Calculated properties

Q: What does rev-vdW-DF2 give for breakdown of Zn(C2H5)2 already adsorbed on platinum (111) into Zn(C2H5)* and C2H5* (remark: it probably has a faster way to split; the saddle is mainly another motion than the bond's breaking)?
A: The transition-state Zn–C bond length for the bond being broken is 2.12 Å, the magnitude of the imaginary vibrational wavenumber at the saddle point, slab kept rigid is 49 cm^-1, the q_Bader(ads) at the TS is 0.49 e and the ΔE_ZPE‡ for the forward reaction is -0.01 eV.